monoclinic HfO2 in P21/c, interstitial B, net spin 1 μB at charge -2 and 0 μB at charge -3, in a metastable form at charge -2 by DD-r²SCAN (remark: one charge is never the lowest (negative U); such barriers missed their lab check, and real ones can be far lower) -> electron capture barrier E_b (classical, CCD, initial charge state q = -2) 0.10 eV, Marcus barrier for electron capture in charge state -2 0.10 eV
amorphous SiO2 with 4.1 OH per nm², reaction O-[C4H12NSi]* + Ru(dmpd)2 → O-Ru(dmpd)* + [C4H12NSi]dmpd (Ru(dmpd)2 = bis(2,4-dimethylpentadienyl)ruthenium) at a full inhibitor layer of bis(dimethylamino)dimethylsilane (bound by SiMe2(NMe2)2 + H* → SiC4H12N* + C2H7N; 2.1 per nm²), 1.45 nm² cell, gas at 10 Pa by transition-state theory on optB88-vdW//r²SCAN+rVV10 (remark: not checked against measurements; a higher saddle may lie on the way; a spectator ligand has slipped on or left its metal; one patch of a glass that a learned potential made; the slab has a lower form; with estimated vibrations) -> log10 of the net rate per site in s⁻¹ at 150 °C, ignoring competing reactions -41.5, log10 of the net rate per site in s⁻¹ at 250 °C, ignoring competing reactions -33.9, log10 of the net rate per site in s⁻¹ at 350 °C, ignoring competing reactions -28.7
Pd 4-mer on monolayer hexagonal BN, lowest form found, unreacted with the surface by rev-vdW-DF2 (remark: the same calculation in r2SCAN+rVV10 missed its lab check) -> −E_form per atom of the adsorbed cluster, relative to isolated adatoms (positive = stable) 0.95 eV, detachment energy of one atom to an isolated adatom 2.08 eV, E/atom above the bulk metal 1.95 eV, energy released per atom on forming the adsorbed cluster from free gas-phase atoms (positive if exothermic) 2.07 eV, energy to split into supported clusters of 2 and 2 atoms 2.82 eV
a-In-Zn-O (cation ratio In:Zn = 1:5), O atom (bonded to 1 In and 3 Zn; 3.46 Å from the defect) at interstitial H (charge +1; as a hydroxyl; nearest metals Zn at 2.5 Å, Zn at 2.5 Å, Zn at 2.6 Å, Zn at 2.7 Å and Zn at 2.8 Å) by r2SCAN meta-GGA (remark: not checked against measurements; a learned potential made the glass; includes a lasting rearrangement of the glass; without the cell's charged background, about 0.2 eV higher per unit of positive charge; with the core hole its sign may differ) -> initial-state contribution to the O 1s binding energy shift from the average over O atoms in the defect-free film 0.41 eV, change in the atom's initial-state O 1s binding energy on introducing the defect 0.17 eV
AlCp adsorbed on Al-terminated RuAl(100) by r²SCAN+rVV10//rev-vdW-DF2 (remark: the same calculation in rev-vdW-DF2 missed its lab check) -> formation energy (against AlCp(g)) -0.99 eV, formation energy (reference species: Al(s), CH₄(g), H₂(g)) 6.76 eV
a-In–Ga–Zn–O with cation ratio In:Ga:Zn = 1:1:4, Zn atom (bonded to 5 O; 3.95 Å from the defect) at an O vacancy holding two H (charge 0; as two H on metals; the missing O was bonded to 1 Ga and 2 Zn; nearest metals Zn at 1.8 Å, Zn at 1.9 Å, Ga at 2.4 Å, Zn at 3.3 Å and Ga at 3.3 Å) by HSE06 on r²SCAN geometries (remark: such values missed their lab check; a learned potential made the glass) -> C_Q(⁶⁷Zn) 17.2 MHz
bare Cu(111), reaction RuO4 → RuO3* + O* at a full inhibitor layer of pivalic acid (bound by tBuCOOH → C5H9O2* + ½ H2; 3.4 per nm²), less one molecule per cell,, 1.48 nm² cell, gas at 10 Pa by transition-state theory on optB88-vdW//r²SCAN+rVV10 (remark: not checked against measurements; the inhibitors move aside, over an unknown barrier; the product can fall back, so it assumes a further step that takes 1 s; with estimated vibrations) -> log10 of the net rate per site in s⁻¹ at 150 °C, ignoring competing reactions -8.6, log10 of the net rate per site in s⁻¹ at 250 °C, ignoring competing reactions -6.9, log10 of the net rate per site in s⁻¹ at 350 °C, ignoring competing reactions -5.6
the gas-phase dissociative electron attachment e⁻ + GaH3 → GaH2 + H⁻ by B2GP-PLYP-D3(BJ)//ωB97X-D3(BJ) (remark: not checked against measurements) -> E_th (thermochemical, 0 K) 2.85 eV
sinoite (Si₂N₂O), P(Si)–Hᵢ center, charge 0, C1 symmetry, local vibrational mode: the 3rd highest of 4, a bend or wag of H across its bond to P by RPBE at r²SCAN's lattice (remark: may lie within the host's longitudinal optical band) -> harmonic wavenumber ν̃ 1239 cm⁻¹
Si(111), with one Cl on each top Si atom by HSE06//r²SCAN+rVV10 (remark: a thin slab's edges, which may be those of its other face) -> valence band edge position vs. vacuum -6.24 eV, vacuum-aligned conduction band minimum -4.64 eV
gaseous WO, name: tungsten monoxide by r²SCAN-D4//ωB97X-D3(BJ) (remark: not checked against measurements; includes a large, rough spin-orbit shift) -> vertical electron detachment energy of the anion 1.27 eV
Cl substituting for Ni at the coincidence interface of NiAl(110) with Si-terminated 3C-SiC(111), one solute atom per 1.16 nm², matched at 10:14 surface cells, rotated by 10.9°, SiC strained by 1.4% and -0.6% by RPBE (remark: the same calculation in r2SCAN missed its lab check; an idealized interface, with no sites tried inside the SiC; includes a transfer of charge that parted faces wouldn't have) -> Rice-Wang embrittlement energy per solute atom, signed negative for embrittlers and positive for cohesion enhancers, solute ending up on the SiC fracture surface -3.07 eV
homogeneous gas-phase protolytic reaction between AlH(CH₃)₂ and H₂O₂ producing Al(CH₃)₂(OOH) and H₂ by transition-state theory with Eckart tunneling on PW6B95-D3(BJ)//ωB97X-D3(BJ) (remark: the same calculation in ωB97M-V missed its lab check on rates; overstated, as the saddle lies below the reactants) -> log10(k_∞/cm³ molecule⁻¹ s⁻¹) at 100 °C -11.5, log10(k_∞/cm³ molecule⁻¹ s⁻¹) at 200 °C -12.0, log10(k_∞/cm³ molecule⁻¹ s⁻¹) at 300 °C -12.3, log10(k_∞/cm³ molecule⁻¹ s⁻¹) at 400 °C -12.5
wurtzite Al₀.₆₇Sc₀.₃₃N with 2.08% Lu on the cation sublattice, stress-free, one quasi-random Al31Sc16LuN48 cell, uniform polarization reversal through the layered hexagonal structure by DFT-LDA (remark: the same calculation in r2SCAN+rVV10 missed its lab check; real films switch at far lower fields) -> intrinsic coercive field from max. dE/dP along the path, forward switching 7.9 MV/cm, intrinsic E_c from the steepest slope of the path (backward) 8.2 MV/cm
junction of two (111)-oriented face-centered cubic iridium crystals separated by 2 atomic planes of (110)-oriented body-centered cubic tungsten, listed from the bottom up, matched at 15:14:15 surface cells, strained by up to 1.8%, each crystal's close-packed rows turned from the last one's by 11° then 11°, the two leads twinned by r2SCAN meta-GGA (remark: this method missed its lab check; an idealized interface) -> thermodynamic work of adhesion, W/upper Ir interface 5.51 J/m²
gaseous SOCl, name: chlorooxosulfur by r²SCAN-D4//ωB97X-D3(BJ) (remark: this method's mean absolute error is over its lab check's limit; a ground state's spin is unsure) -> EA_ad 1.79 eV
AlCl₃(ads) → AlCl₂(ads) + Cl(ads) on RhAl(110) with mixed Al/Rh termination by rev-vdW-DF2 (remark: this method puts whole depositions too far uphill) -> ΔE of reaction with adsorbates at infinite separation -0.16 eV
Sn:ZrO₂ in the antipolar Pbca phase, 18.8 cation% Sn, stress-free, one quasi-random Zr26Sn6O64 cell by r²SCAN+rVV10 (remark: not checked against measurements) -> calculated band gap (counting any defect levels) 3.96 eV
monoclinic ZrO₂ in P2₁/c, Te(O) defect, on the O site with 4 Zr neighbours at a mean 2.21 Å, net spin 1 μB at charge +3 and 0 μB at charge +2, in a metastable form at charge +2 by HISS (remark: it has rearranged away from the named sites; one charge is never the lowest (negative U); the host also self-traps holes; such values missed their lab check) -> vertical transition energy for radiative hole capture, initial charge state +2 1.73 eV, vertical optical transition energy for hole ionization at q = +3 4.40 eV
gas-phase association complex of HfI₄ and SiF(OH)(OSiH₃)₂ preceding formation of Hf(OSiF(OSiH₃)₂)I3 with loss of HI, singlet; second reactant: a molecular model of a silanol beside a fluoride; surface modeled: silica by PW6B95-D3(BJ)//ωB97X-D3(BJ) (remark: not checked against measurements) -> enthalpy minus the summed enthalpies of the isolated reactants, all at 298 K -73.0 kJ mol⁻¹
pristine Ru(0001), surface Ru atom (bonded to 9 Ru, and to Si of the adsorbate; level with the adsorbate-free surface's top heavy atom; one of 2 alike) beside intact adsorbed SiH2, coverage 0.99 per nm² by r²SCAN ΔSCF on r²SCAN+rVV10 geometries (remark: its lab check passed, but had no case like this; partly dissociated, with a bond stretched by over 18%; at best metastable, as a reacted form is lower) -> binding energy E_b of the ruthenium 3d5/2 level with respect to the Fermi energy after calibration to one experimental line 279.60 eV, XPS chemical shift of Ru 3d5/2 from the substrate component -0.40 eV, initial-state contribution to the Ru 3d5/2 core-level shift relative to the substrate peak -0.38 eV, core-hole screening contribution to the Ru 3d5/2 BE shift relative to the substrate signal -0.02 eV
decomposition of surface-bound C₂H₄ to 2 surface-bound CH₂ fragments on aluminum/cobalt-terminated CoAl(110) by rev-vdW-DF2 (remark: the program warned about an electronic state) -> d(C–C) at the saddle point for the bond being cleaved 1.98 angstrom, rigid-slab imaginary frequency at the first-order saddle point, given as a positive number 477 cm⁻¹, net Bader charge of the adsorbate at the transition state -1.06 e, ZPE difference between transition state and initial state -0.08 eV
gaseous SnF4(OH2), name: aquatetrafluorotin by PBE0-D3(BJ)//ωB97X-D3(BJ) (remark: not checked against measurements; DFT may falsely share the charge between the ion's pieces) -> adiabatic IP (cation fragments into a weakly bound complex) 11.80 eV
a-SiOₓ (x = 1.75, Si₄₀O₇₀ model), reaction Si-O + NH3 → Si-NH2 + H-O of one molecule with one Si-O bond, lowest found in a search over such bonds by r²SCAN+rVV10 (remark: barely checked against measurements; the glass is a bond-switching model; probably about 0.2 eV too low, to judge by coupled cluster on molecules) -> barrier height ΔE‡ relative to the infinitely separated molecule and glass 0.40 eV